Computed values

Within r2SCAN+rVV10, Hf0.5Zr0.5O2:Sr (Pca2₁, 6.25% cation-site substitution, 3.12% of O sites vacant for charge balance) (in-plane cell vectors of the polar phase's (001) plane scaled by -2% biaxial strain, own orientation of lowest energy, one special quasi-random Hf15Zr15Sr2O62 cell) (remark: not checked against measurements) is found to have a film energy relative to the polar orthorhombic phase (Pca2_1) film of -23.7 meV per formula unit.
Within r2SCAN+rVV10, antipolar orthorhombic Pbca Hf0.5Zr0.5O2 (in-plane cell vectors of the polar phase's (011) plane scaled by -3% biaxial strain, own orientation of lowest energy, one special quasi-random Hf16Zr16O64 cell) (remark: not checked against measurements) is found to have a film energy relative to the polar orthorhombic phase (Pca2_1) film of -20.4 meV per formula unit.
Hf0.5Zr0.5O2, polar orthorhombic Pca21 structure, O sublattice 1.56% vacant with no charge compensation (in-plane cell vectors of the polar phase's (111) plane scaled by +2% biaxial strain, own orientation of lowest energy, one special quasi-random Hf16Zr16O63 cell) was studied in DFT (PBEsol) (remark: not checked against measurements), where its film energy relative to the polar orthorhombic phase (Pca2_1) film equals 0.0 meV per formula unit.
HfO2 + 6.25 at.% Ce (cation basis), orthorhombic Pbca, antipolar (in-plane cell vectors of the polar phase's (001) plane scaled by +1% biaxial strain, own orientation of lowest energy, one special quasi-random Hf30Ce2O64 cell) was studied in r2SCAN+rVV10 (remark: not checked against measurements), where its film energy relative to the polar orthorhombic phase (Pca2_1) film equals -16.8 meV per formula unit.
Within r2SCAN+rVV10, P21/c HfO2 with 12.5% of the cations replaced by Ce (in-plane cell vectors of the polar phase's (111) plane scaled by 0% biaxial strain, own orientation of lowest energy, one special quasi-random Hf28Ce4O64 cell) (remark: not checked against measurements; the monoclinic phase is strongly distorted) is found to have a film energy relative to the polar orthorhombic phase (Pca2_1) film of 44.3 meV per formula unit.
Within r2SCAN+rVV10, barium-doped HfO2, monoclinic P21/c polymorph, 6.25% cation-site substitution, 3.12% of O sites vacant as compensation (in-plane cell vectors of the polar phase's (111) plane scaled by 0% biaxial strain, own orientation of lowest energy, one special quasi-random Hf30Ba2O62 cell) (remark: not checked against measurements; the monoclinic phase is strongly distorted) is found to have a film energy relative to the polar orthorhombic phase (Pca2_1) film of 25.2 meV per formula unit.
Gd-doped, O-deficient tetragonal HfO2 (P42/nmc) with Gd on 6.25% of cation sites and compensating vacancies on 1.56% of O sites (in-plane cell vectors of the polar phase's (001) plane scaled by +1% biaxial strain, own orientation of lowest energy, one special quasi-random Hf30Gd2O63 cell) was studied in HSE06 on r2SCAN+rVV10 geometries (remark: the same calculation in r2SCAN+rVV10 missed its lab check; the tetragonal cell is distorted, and is tetragonal only on average), where its film energy relative to the polar orthorhombic phase (Pca2_1) film equals 4.0 meV per formula unit.
tetragonal HfO2 (P42/nmc) doped with nitrogen on 3.12% of the anion sites, charge-balanced by oxygen vacancies on 1.56% of the O sites (epitaxially constrained to the polar phase's -2% biaxially strained (001) plane, in its own most stable orientation, Hf32O61N2 cell) was studied in r2SCAN+rVV10 (remark: this method missed its lab check; the tetragonal cell is distorted, and is tetragonal only on average), where its film energy relative to the polar orthorhombic phase (Pca2_1) film equals 47.8 meV per formula unit.
Within r2SCAN+rVV10, ZrO2:Zn (Pca2₁, 3.12% cation-site substitution, 1.56% of O sites vacant for charge balance) (in-plane cell vectors of the polar phase's (111) plane scaled by 0% biaxial strain, own orientation of lowest energy, one special quasi-random Zr31ZnO63 cell) (remark: not checked against measurements) is found to have a film energy relative to the polar orthorhombic phase (Pca2_1) film of 0.0 meV per formula unit.
tetragonal (P42/nmc) Hf0.5Zr0.5O2 with Mg on 6.25% of the cation sites and compensating vacancies on 3.12% of the O sites (clamped to the polar phase's (111) plane at 0% biaxial strain, in its own lowest orientation, one quasi-random Hf15Zr15Mg2O62 cell) was studied in r2SCAN meta-GGA (remark: the same calculation in r2SCAN+rVV10 missed its lab check; the tetragonal cell is distorted, and is tetragonal only on average), where its film energy relative to the polar orthorhombic phase (Pca2_1) film equals 8.4 meV per formula unit.
Y-doped antipolar orthorhombic Pbca HfO2 with 6.25% Y on the cation sites and 1.56% charge-compensating O vacancies on the O sites (in-plane cell vectors of the polar phase's (111) plane scaled by +3% biaxial strain, own orientation of lowest energy, one special quasi-random Hf30Y2O63 cell) was studied in r2SCAN+rVV10 (remark: not checked against measurements), where its film energy relative to the polar orthorhombic phase (Pca2_1) film equals -4.8 meV per formula unit.
ZrO2 (Pca2₁) (epitaxially strained to the (101) plane of the polar phase at +3% biaxial strain, in its own lowest-energy orientation) was studied in HSE06 on r2SCAN+rVV10 geometries (remark: not checked against measurements), where its film energy relative to the polar orthorhombic phase (Pca2_1) film equals -0.1 meV per formula unit.
Within DFT (PBEsol), lanthanum-doped Hf0.5Zr0.5O2, monoclinic P21/c polymorph, 12.5% cation-site substitution, 3.12% of O sites vacant as compensation (in-plane cell vectors of the polar phase's (001) plane scaled by +2% biaxial strain, own orientation of lowest energy, one special quasi-random Hf14Zr14La4O62 cell) (remark: not checked against measurements; the polar phase is strongly distorted) is found to have a film energy relative to the polar orthorhombic phase (Pca2_1) film of -39.9 meV per formula unit.